Simulation summary

* bare (110) facet of RuO$_{2}$, etch step *OH + *OH → *O + H2O(g) (H2O forming from OH and a neighbouring OH; once the site has reacted with 2 HF), 1.18 nm^2 surface supercell: r2SCAN+rVV10 (remark: r2SCAN+rVV10's magnetism here may be an artefact) Bader charge of the reacting H atom at the transition state 0.62 e
* bare α-Al2O3(1-102), etch step *OH + *OH → *O + H2O(g) (H2O forming from OH and a neighbouring OH; once the site has reacted with 2 HBr), 1.22 nm² cell: r2SCAN+rVV10 (remark: charges from the smooth valence density) Bader charge of the reacting H atom at the transition state 0.67 e
* zinc-blende ZnS(110) at full H$_{2}$S coverage (one per top Zn), one third dissociatively adsorbed as SH and H, reaction S-H* + SiH3(NiPr2) → S-SiH3* + HNiPr2 (first ligand exchange), periodic surface cell, 1.22 nm²: r2SCAN+rVV10 (remark: the reference surface relaxed to a lower form) Bader charge of the reacting H atom at the transition state 0.24 e, Bader charge of the reacting Si atom at the transition state 2.87 e, Bader charge of the reacting N atom at the transition state -1.45 e